DFT-PBE run on triclinic CaGe2O5, +3% uniaxial strain along [010], other dimensions held finished: m_e* = 0.33 m_0
DFT-r2SCAN run on příbramite (copper antimony diselenide), +3% biaxial strain in the (001) plane finished: length of lattice vector a = 6.584 angstrom, lattice parameter b = 4.112 angstrom, lattice parameter c = 14.61 angstrom, density = 5.762 g cm⁻³, ⟨d_NN⟩ = 2.473 angstrom, shortest Cu–neighbor distance in the first coordination shell = 2.419 angstrom
DFT-PBEsol run on monoclinic Mg2SiGeO6 in Cm, +1.12% shear strain between [010] and [100] finished: calculated minimum direct band gap = 3.395 eV
DFT-r2SCAN run on InAlN2 in P-6m2 finished: volume per atom = 12.6 Å3/atom
DFT-r2SCAN run on MnN in I-4m2 finished: total magnetic moment per atom = 0.00 μB/atom
GW (G0W0 from PBEsol) run on Li3N in P6/mmm, +1% biaxial strain in the (0001) plane finished: calculated minimum direct band gap = 2.044 eV
DFT-PBEsol run on tetragonal intermetallic KMgBi in P4/nmm, +1.5% shear strain between [100] and [001] finished: strain energy = 0.229 meV per atom, shear stress σ_s = 0.148 GPa
DFT-PBEsol run on orthorhombic rhodium ditelluride in Pnnm (remark: without LO-TO splitting) finished: ω_max(Γ) = 201 cm⁻¹
DFT-PBE run on NbSiC2 in P3m1, +2% biaxial strain in the (0001) plane finished: lattice strain Δd/d_0 of the (0001) planes = -1.127 %
DFT-PBEsol run on LiCdCoF6 in P-31c, no spin finished: E − E(FM start) = -245.1 meV per Co atom
GW (G0W0 from PBE) run on LiNbO3-type zinc metatitanate finished: calculated minimum direct band gap = 4.670 eV; vs experiment: ZnTiO3 (R-3): band gap = 3.06 eV
DFT-PBE run on SnGeSe2, sheet (remark: doubtful: the k-points may have missed a band edge, or a crossing of bands) finished: E_vac − E_VBM = 4.77 eV
Tersoff (force field) run on rhombohedral Ge9Si in R3m, -2% uniaxial strain along [11-20] finished: volume per atom = 22.1 Å3/atom
DFT-PBE run on Mg4HfSiO8 in C2/m, +1% uniaxial strain along [010] finished: length of lattice vector a = 10.40 angstrom, lattice parameter b = 6.031 angstrom, lattice parameter c = 6.022 angstrom, density = 4.655 g cm⁻³, ⟨d_NN⟩ = 1.915 angstrom, shortest O–neighbor distance in the first coordination shell = 1.792 angstrom
DFT-PBEsol run on hexagonal tungsten molybdenum carbide (WMo2C3) in P-6m2, at 3 GPa finished: volume change = -0.766 %
DFT-r2SCAN run on hexagonal intermetallic Ag3Ni2In in P-6m2, +2% biaxial strain in the (0001) plane finished: length of lattice vector a = 2.958 angstrom, lattice parameter c = 12.77 angstrom, density = 9.541 g cm⁻³, ⟨d_NN⟩ = 2.684 angstrom, shortest In–neighbor distance in the first coordination shell = 2.625 angstrom, maximum first-shell In–neighbour separation r_max = 2.958 angstrom